Computed values

Q: What does r²SCAN give for an O atom (bonded to 1 Ga and 3 Zn; 3.47 Å from the defect) at interstitial H (charge -1; as a hydroxyl; nearest metals Ga at 2.3 Å, Ga at 2.5 Å, Ga at 2.6 Å, Zn at 3.1 Å and Zn at 3.1 Å) in amorphous Ga-Zn oxide (Ga:Zn = 1:2) (remark: not checked against measurements; a learned potential made the glass; metals trap two of the electrons, and in HSE06 such forms are almost never as stable as charge +1; without the cell's charged background, about 0.2 eV higher per unit of positive charge; with the core hole its sign may differ)?
A: The O 1s XPS binding energy shift (initial-state approximation) referenced to the mean of all O sites in the defect-free film is 0.68 eV and the initial-state O 1s core-level binding energy shift relative to the same atom in the defect-free structure is -0.23 eV.

Task: estimate the r²SCAN result for an O atom (bonded to 1 In, 1 Ga and 2 Zn; 2.92 Å from the defect) at an O vacancy holding two H (charge +2; as one H on metal and a hydroxyl; the missing O was bonded to 3 In; nearest metals In at 1.8 Å, In at 2.5 Å, In at 2.7 Å, Zn at 3.3 Å and In at 3.5 Å) in amorphous In-Ga-Zn oxide (In:Ga:Zn = 3:1:1) (remark: not checked against measurements; a learned potential made the glass; without the cell's charged background, about 0.2 eV higher per unit of positive charge; with the core hole its sign may differ).
Answer: O 1s XPS binding energy shift (initial-state approximation) referenced to the mean of all O sites in the defect-free film -0.29 eV and initial-state O 1s core-level binding energy shift relative to the same atom in the defect-free structure -0.07 eV

Task: estimate the r²SCAN result for an O atom (bonded to 3 In and 1 Zn; 3.67 Å from the defect) at interstitial H (charge +1; as a hydroxyl; nearest metals In at 2.6 Å, In at 2.7 Å, In at 2.8 Å, Ga at 2.8 Å and Zn at 2.9 Å) in a-InGaZnO₄ (cooling rate 270 K/ps) (remark: not checked against measurements; a learned potential made the glass; includes a lasting rearrangement of the glass; without the cell's charged background, about 0.2 eV higher per unit of positive charge; with the core hole its sign may differ).
Answer: O 1s XPS binding energy shift (initial-state approximation) referenced to the mean of all O sites in the defect-free film 0.44 eV and initial-state O 1s core-level binding energy shift relative to the same atom in the defect-free structure 0.23 eV

Q: What does r²SCAN give for an O atom (bonded to 2 In and 1 Ga; 2.88 Å from the defect) at an O vacancy (charge +2; the missing O was bonded to 2 In and 2 Ga; nearest metals In at 2.1 Å, Ga at 2.4 Å, Ga at 2.5 Å, In at 2.5 Å and Ga at 3.6 Å) in amorphous In-Ga-O with In:Ga = 1:2 (remark: not checked against measurements; a learned potential made the glass; without the cell's charged background, about 0.2 eV higher per unit of positive charge; with the core hole its sign may differ)?
A: The O 1s XPS binding energy shift (initial-state approximation) referenced to the mean of all O sites in the defect-free film is -0.27 eV and the initial-state O 1s core-level binding energy shift relative to the same atom in the defect-free structure is 0.17 eV.

Task: estimate the r²SCAN result for an O atom (neighbours Zn at 2.02 Å (which has 4 O), In at 2.15 Å (5 O), In at 2.15 Å (6 O), In at 2.17 Å (5 O)) in amorphous InGaZnO_x (In/Ga/Zn molar ratio 1/1/2) (quenched structure 2, no defects) (remark: not checked against measurements; a learned potential made the glass).
Answer: O 1s XPS binding energy shift (initial-state approximation) referenced to the mean of all O sites in the defect-free film 0.33 eV

Task: estimate the r²SCAN result for an O atom (bonded to 4 In; 3.42 Å from the defect) at an O vacancy (charge 0; the missing O was bonded to 2 In and 1 Ga; nearest metals In at 1.7 Å, In at 1.7 Å, Ga at 2.6 Å, Ga at 3.1 Å and Ga at 3.3 Å) in amorphous In-Ga-O with In:Ga = 2:1 (remark: not checked against measurements; a learned potential made the glass; it may ionize in a larger cell; with the core hole its sign may differ).
Answer: O 1s XPS binding energy shift (initial-state approximation) referenced to the mean of all O sites in the defect-free film -0.10 eV and initial-state O 1s core-level binding energy shift relative to the same atom in the defect-free structure -0.15 eV

Q: What does r²SCAN give for an O atom (bonded to 2 In and 1 Ga; to 1 In and 2 Ga without the defect; 1.60 Å from the defect) at an O vacancy (charge +2; the missing O was bonded to 3 In and 1 Ga; nearest metals In at 2.0 Å, In at 2.4 Å, In at 2.7 Å, Ga at 2.9 Å and In at 3.2 Å) in amorphous In-Ga-Zn oxide (In:Ga:Zn = 4:2:3) (remark: not checked against measurements; a learned potential made the glass; without the cell's charged background, about 0.2 eV higher per unit of positive charge; with the core hole its sign may differ)?
A: The O 1s XPS binding energy shift (initial-state approximation) referenced to the mean of all O sites in the defect-free film is 0.14 eV and the initial-state O 1s core-level binding energy shift relative to the same atom in the defect-free structure is -0.20 eV.

Q: What does r²SCAN give for an O atom (bonded to 4 Zn; 3.14 Å from the defect) at an O vacancy holding one H (charge -1; as H on metal; the missing O was bonded to 4 Zn; nearest metals Zn at 1.5 Å, Zn at 1.7 Å, In at 2.1 Å, Zn at 2.7 Å and Zn at 3.3 Å) in amorphous InGaZnO_x (In/Ga/Zn molar ratio 1/1/4) (remark: not checked against measurements; a learned potential made the glass; it may ionize in a larger cell; metals trap two of the electrons, and in HSE06 such forms are almost never as stable as charge +1; without the cell's charged background, about 0.2 eV higher per unit of positive charge; with the core hole its sign may differ)?
A: The O 1s XPS binding energy shift (initial-state approximation) referenced to the mean of all O sites in the defect-free film is 0.09 eV and the initial-state O 1s core-level binding energy shift relative to the same atom in the defect-free structure is -0.01 eV.

Q: What does r²SCAN give for an O atom (bonded to 3 In; 2.63 Å from the defect) at interstitial H (charge -1; as H on metal; nearest metals In at 1.8 Å, In at 2.1 Å, In at 2.8 Å, In at 2.8 Å and In at 2.8 Å) in amorphous InGaZnO_x (In/Ga/Zn molar ratio 10/1/1) (remark: not checked against measurements; a learned potential made the glass; usually not the lowest form at this charge; without the cell's charged background, about 0.2 eV higher per unit of positive charge; with the core hole its sign may differ)?
A: The O 1s XPS binding energy shift (initial-state approximation) referenced to the mean of all O sites in the defect-free film is -0.79 eV and the initial-state O 1s core-level binding energy shift relative to the same atom in the defect-free structure is -0.07 eV.

Task: estimate the r²SCAN result for an O atom (bonded to 3 In; 3.56 Å from the defect) at an O vacancy (charge +2; the missing O was bonded to 3 In; nearest metals In at 2.2 Å, In at 2.6 Å, In at 2.7 Å, In at 3.4 Å and In at 3.7 Å) in am-In₂O₃ (remark: not checked against measurements; a learned potential made the glass; includes a lasting rearrangement of the glass; without the cell's charged background, about 0.2 eV higher per unit of positive charge; with the core hole its sign may differ).
Answer: O 1s XPS binding energy shift (initial-state approximation) referenced to the mean of all O sites in the defect-free film -0.16 eV and initial-state O 1s core-level binding energy shift relative to the same atom in the defect-free structure 0.12 eV

Q: What does r²SCAN give for an O atom (bonded to 2 In and 2 Zn; 2.44 Å from the defect) at interstitial H (charge -1; as H on metal; nearest metals Zn at 1.7 Å, In at 1.7 Å, Zn at 2.5 Å, In at 3.1 Å and In at 3.3 Å) in amorphous InGaZnO_x (In/Ga/Zn molar ratio 5/1/3) (remark: not checked against measurements; a learned potential made the glass; usually not the lowest form at this charge; without the cell's charged background, about 0.2 eV higher per unit of positive charge; with the core hole its sign may differ)?
A: The O 1s XPS binding energy shift (initial-state approximation) referenced to the mean of all O sites in the defect-free film is 0.00 eV and the initial-state O 1s core-level binding energy shift relative to the same atom in the defect-free structure is -0.18 eV.

Q: What does r²SCAN give for an O atom (bonded to 3 In and 1 Ga; 3.93 Å from the defect) at an O vacancy (charge +2; the missing O was bonded to 2 In and 1 Ga; nearest metals In at 2.2 Å, In at 2.5 Å, Ga at 3.0 Å, Ga at 3.1 Å and In at 3.3 Å) in amorphous InGaZnO_x (In/Ga/Zn molar ratio 3/1/2) (remark: not checked against measurements; a learned potential made the glass; includes a lasting rearrangement of the glass; without the cell's charged background, about 0.2 eV higher per unit of positive charge; with the core hole its sign may differ)?
A: The O 1s XPS binding energy shift (initial-state approximation) referenced to the mean of all O sites in the defect-free film is 0.50 eV and the initial-state O 1s core-level binding energy shift relative to the same atom in the defect-free structure is 0.09 eV.

Q: What does r²SCAN give for an O atom (bonded to 4 In; 3.01 Å from the defect) at interstitial H (charge +1; as a hydroxyl; nearest metals In at 2.7 Å, In at 2.8 Å, In at 2.9 Å, In at 3.0 Å and In at 3.1 Å) in amorphous InGaZnO_x (In/Ga/Zn molar ratio 4/1/1) (remark: not checked against measurements; a learned potential made the glass; includes a lasting rearrangement of the glass; without the cell's charged background, about 0.2 eV higher per unit of positive charge; with the core hole its sign may differ)?
A: The O 1s XPS binding energy shift (initial-state approximation) referenced to the mean of all O sites in the defect-free film is 0.16 eV and the initial-state O 1s core-level binding energy shift relative to the same atom in the defect-free structure is -0.56 eV.

Q: What does r²SCAN give for an O atom (bonded to 2 Ga and 1 Zn; 3.61 Å from the defect) at interstitial H (charge +1; as a hydroxyl; nearest metals Ga at 2.4 Å, Ga at 2.4 Å, Ga at 2.7 Å, Ga at 2.8 Å and Ga at 3.2 Å) in amorphous InGaZnO_x (In/Ga/Zn molar ratio 1/2/1) (remark: not checked against measurements; a learned potential made the glass; includes a lasting rearrangement of the glass; without the cell's charged background, about 0.2 eV higher per unit of positive charge; with the core hole its sign may differ)?
A: The O 1s XPS binding energy shift (initial-state approximation) referenced to the mean of all O sites in the defect-free film is -0.11 eV and the initial-state O 1s core-level binding energy shift relative to the same atom in the defect-free structure is -0.21 eV.

Task: estimate the r²SCAN result for an O atom (bonded to 3 In and 1 Ga; 3.12 Å from the defect) at interstitial H (charge -1; as a hydroxyl; nearest metals Ga at 2.6 Å, In at 2.6 Å, In at 2.6 Å, In at 2.7 Å and In at 3.2 Å) in amorphous In-Ga-O with In:Ga = 1:1 (remark: not checked against measurements; a learned potential made the glass; it may ionize in a larger cell; metals trap two of the electrons, and in HSE06 such forms are almost never as stable as charge +1; without the cell's charged background, about 0.2 eV higher per unit of positive charge; with the core hole its sign may differ).
Answer: O 1s XPS binding energy shift (initial-state approximation) referenced to the mean of all O sites in the defect-free film 0.04 eV and initial-state O 1s core-level binding energy shift relative to the same atom in the defect-free structure -0.19 eV

Q: What does r²SCAN give for an O atom (bonded to 4 Ga; 3.33 Å from the defect) at an O vacancy (charge 0; the missing O was bonded to 3 Ga; nearest metals Ga at 1.3 Å, Ga at 1.7 Å, Ga at 2.4 Å, Ga at 3.3 Å and Ga at 3.7 Å) in amorphous Ga2O3 (remark: not checked against measurements; a learned potential made the glass; with the core hole its sign may differ)?
A: The O 1s XPS binding energy shift (initial-state approximation) referenced to the mean of all O sites in the defect-free film is -0.33 eV and the initial-state O 1s core-level binding energy shift relative to the same atom in the defect-free structure is 0.10 eV.